{"formula": "Ga₈P₅As₃", "sg": "P3m1", "case": "neutral P-on-Ga antisite defect (P_Ga) (site 3 of 8), supercell of 48 atoms", "xc": "HSE06", "calculated gap between filled and empty levels [eV]": 0.559}
{"formula": "RbP₂H₃O₆", "sg": "P1̄", "case": "Se-for-P substitution (Se_P) (site 2 of 2), 1 of 4 replaced", "xc": "PBEsol", "calculated gap between filled and empty levels [eV]": 1.123}